DFT-PBEsol run on W2SeTe3, Sb_Te center (site 1 of 3) in a sheet, 1-in-18 replacement (remark: doubtful) finished: substitutional energy = 1.37 eV
DFT-PBEsol run on BaSrBiSbO6 in R3, no. 146, Rb_Ba center, 1-in-4 replacement finished: substitutional energy = 3.68 eV
DFT-HSE06 run on Pt3Al in P4/mbm, Sc substituting for Al, 1 in 8 finished: substitutional energy = -1.09 eV
OFR2 run on Ti5Ge3 in P63/mcm, W substituting for Ti (8-fold site), 1 in 20 (remark: doubtful: it includes the strain energy of another functional's geometry) finished: substitutional energy = 1.05 eV
DFT-HSE06 run on Y3Cu2Ga9 in C2/m, no. 12, Ge_Ga center (6-fold site), 1-in-18 replacement (remark: doubtful: it includes the strain energy of another functional's geometry) finished: substitutional energy = 0.39 eV
OFR2 run on chalcopyrite zinc tin diphosphide, Pt_Sn center, 1-in-10 replacement (remark: doubtful: it includes the strain energy of another functional's geometry) finished: substitutional energy = 1.09 eV
DFT-r2SCAN run on Ta2Nb4Si5 in C2/c, W substituting for Ta, 1 in 8 finished: substitutional energy = 0.63 eV
DFT-r2SCAN run on HfSn3S7Se in Cm, no. 8, As_S center (site 5 of 7), 1-in-14 replacement (remark: doubtful: it includes the strain energy of another functional's geometry) finished: substitutional energy = 2.15 eV
r2SCAN+D3(BJ) run on Ti3IrRh2 in P4/mmm, no. 123, Nb_Ti center (next to 8 Rh and 4 Ti), 1-in-12 replacement finished: substitutional energy = 0.80 eV
optB88-vdW run on CdSnPAs in I212121, Se substituting for As, 1 in 8 (remark: doubtful: it includes the strain energy of another functional's geometry) finished: substitutional energy = -0.17 eV
PET-OMAD-S (machine-learned potential) run on Zn8S3Se4Te in P3m1, no. 156, Ga_Zn center (site 2 of 8), 1-in-24 replacement finished: substitutional energy = 0.81 eV
SG4 run on MoRu4Al3 in I4/mmm, no. 139, Ir_Ru center, 1-in-16 replacement finished: substitutional energy = -0.57 eV